With r²SCAN, we obtain for wurtzite AlN co-doped with Si on 2.08% of cation sites and C on 2.08% of anion sites (fully relaxed, one Al47SiCN47 SQS, uniform switching through the layered hexagonal (P6_3/mmc) structure) (remark: not checked against measurements) a polarization switching barrier of 244.7 meV per formula unit, an energy difference between the reversed and initial states at fixed dopant positions of 0.0 meV per formula unit and a Ps = ΔP/2 along the c axis of 135.6 μC cm⁻².
Calculations on polar orthorhombic (Pca21) ZrO2 with Sr on 6.25% of the cation sites and compensating vacancies on 3.12% of the O sites (film orientation (111), biaxial strain -2%, one Zr30Sr2O62 SQS, switching path: uniform, via Pbcm, oxygen through the cation planes) with r2SCAN+rVV10 (remark: not checked against measurements) yield a polarization switching barrier of 106.3 meV per formula unit, an energy difference between the reversed and initial states at fixed dopant positions of 0.7 meV per formula unit, a Ps = ΔP/2 along the c axis of 62.4 μC cm⁻² and a spontaneous polarization in the film thickness direction of 37.2 μC cm⁻².
Calculations on polar orthorhombic (Pca21) Hf0.75Zr0.25O2 with La on 6.25% of the cation sites and compensating vacancies on 1.56% of the O sites (fully relaxed at zero stress, one Hf23Zr7La2O63 special quasirandom structure, uniform switching path that exchanges the polar and spacer layers) with LDA (remark: not checked against measurements) yield a polarization switching barrier of 56.8 meV per formula unit, an energy difference between the reversed and initial states at fixed dopant positions of 31.4 meV per formula unit and a Ps = ΔP/2 along the c axis of 49.5 μC cm⁻².
With PBEsol, we obtain for the polar Pca2₁ phase of Hf0.5Zr0.5O2 with 6.25 cat.% Y and 6.25 cat.% Ta ((001) film, in-plane biaxial strain +2%, a single quasi-random Hf14Zr14Y2Ta2O64 configuration, best (lowest) unconstrained path found for reversing P in 32 f.u.) (remark: not checked against measurements; the path passes a structure below both polar states; its saddle is one of uniform reversal) a polarization switching barrier of 9.9 meV per formula unit.
With r²SCAN, we obtain for polar orthorhombic (Pca21) HfO2 with La on 6.25% of the cation sites and compensating vacancies on 1.56% of the O sites, with the dopants filling adjacent cation planes in turn, normal to the polar phase's b axis (Hf30La2O63 cell relaxed to zero stress, spatially uniform P reversal passing through the tetragonal configuration) (remark: not checked against measurements; the tetragonal structure is distorted) a polarization switching barrier of 70.6 meV per formula unit, an energy difference between the reversed and initial states at fixed dopant positions of 26.6 meV per formula unit and a Ps = ΔP/2 along the c axis of 46.4 μC cm⁻².
With r²SCAN, we obtain for cation-deficient wurtzite AlN with 2.08% of cation sites vacant to compensate Si on 6.25% of cation sites ((0001) film, in-plane biaxial strain -1%, a single quasi-random Al44Si3N48 configuration, best (lowest) unconstrained path found for reversing P in 48 f.u.) (remark: not checked against measurements) a polarization switching barrier of 69.2 meV per formula unit.
With r2SCAN+rVV10, we obtain for polar orthorhombic (Pca21) Hf0.5Zr0.5O2 with Be on 3.12% of the cation sites and compensating vacancies on 1.56% of the O sites ((001) film, in-plane biaxial strain -2%, a single quasi-random Zr16Hf15BeO63 configuration, best (lowest) unconstrained path found for reversing P in 32 f.u.) (remark: not checked against measurements) a polarization switching barrier of 28.2 meV per formula unit.
Calculations on polar orthorhombic (Pca21) Hf0.5Zr0.5O2 with Sr on 3.12% of the cation sites and compensating vacancies on 1.56% of the O sites (film orientation (111), biaxial strain +2%, one Zr16Hf15SrO63 SQS, switching path: uniform, via Pbcm, oxygen through the cation planes) with HSE06 on r2SCAN+rVV10 geometries (remark: not checked against measurements) yield a polarization switching barrier of 179.3 meV per formula unit.
Calculations on wurtzite AlN with Sr on 12.5% of the cation sites and Sn on 12.5% of the cation sites (stress-free, one quasi-random Al36Sr6Sn6N48 cell, uniform polarization reversal through the layered hexagonal structure) with r²SCAN (remark: not checked against measurements) yield a polarization switching barrier of 286.9 meV per formula unit, an energy difference between the reversed and initial states at fixed dopant positions of -14.7 meV per formula unit and a Ps = ΔP/2 along the c axis of 121.8 μC cm⁻².
Calculations on the polar Pca2₁ phase of ZrO2 with 3.12 cat.% Sr and 6.25 cat.% Nb (fully relaxed at zero stress, one Zr29Nb2SrO64 special quasirandom structure, uniform switching path that exchanges the polar and spacer layers) with HSE06 on r2SCAN+rVV10 geometries (remark: not checked against measurements) yield a polarization switching barrier of 31.0 meV per formula unit.
With r²SCAN, we obtain for wurtzite AlN with Ga on 12.5% of the cation sites and Gd on 12.5% of the cation sites (stress-free, one quasi-random Al36Ga6Gd6N48 cell, uniform polarization reversal through the layered hexagonal structure) (remark: not checked against measurements) a polarization switching barrier of 275.2 meV per formula unit and an energy difference between the reversed and initial states at fixed dopant positions of -1.2 meV per formula unit.
With r2SCAN+rVV10, we obtain for polar orthorhombic (Pca21) Hf0.5Zr0.5O2 with Ba on 3.12% of the cation sites and compensating vacancies on 1.56% of the O sites (film orientation (001), biaxial strain +1%, one Zr16Hf15BaO63 SQS, switching path: uniform, via Pbcm, oxygen through the cation planes) (remark: not checked against measurements) a polarization switching barrier of 147.4 meV per formula unit, an energy difference between the reversed and initial states at fixed dopant positions of 0.9 meV per formula unit and a Ps = ΔP/2 along the c axis of 65.5 μC cm⁻².
Calculations on polar orthorhombic (Pca21) ZrO2 with Ca on 6.25% of the cation sites and Nb on 12.5% of the cation sites (stress-free, one quasi-random Zr26Nb4Ca2O64 cell, uniform polarization reversal with the polar and spacer layers swapping roles) with LDA (remark: not checked against measurements) yield a polarization switching barrier of 36.5 meV per formula unit, an energy difference between the reversed and initial states at fixed dopant positions of 5.2 meV per formula unit and a Ps = ΔP/2 along the c axis of 55.2 μC cm⁻².
Calculations on Hf0.5Zr0.5O2, polar orthorhombic Pca21 structure, O sublattice 1.56% vacant with no charge compensation (Hf16Zr16O63 SQS (one configuration), (111) film strained biaxially by +2%, collective polarization reversal with role reversal of polar and spacer layers) with r²SCAN (remark: not checked against measurements; another path to the same state is lower) yield a polarization switching barrier of 56.4 meV per formula unit.
With HSE06 on r2SCAN+rVV10 geometries, we obtain for wurtzite AlN co-doped with B (8.33% of cation sites) and Y (8.33% of cation sites) (fully relaxed, one Al40B4Y4N48 SQS, uniform switching through the layered hexagonal (P6_3/mmc) structure) (remark: not checked against measurements) a polarization switching barrier of 270.9 meV per formula unit.
With r²SCAN, we obtain for ZrO2 (Pca2₁) ((101)-oriented film under +3% epitaxial (biaxial) strain, coherent switching in which polar and spacer layers interchange) (remark: not checked against measurements) a polarization switching barrier of 2.6 meV per formula unit and a Ps = ΔP/2 along the c axis of 37.0 μC cm⁻².